Calculated properties

Compound  Space group  System  Theory  Result
(131) Ga3PtRu2 surface  Cmmm, orthorhombic  sites: 2  RPA, on RPBE's structures  E_ads^RPA(CO) -1.88 eV
SnHfSe4  Pmc21, orthorhombic  -  r2SCAN+rVV10  net spin moment 0.00 μ_B/atom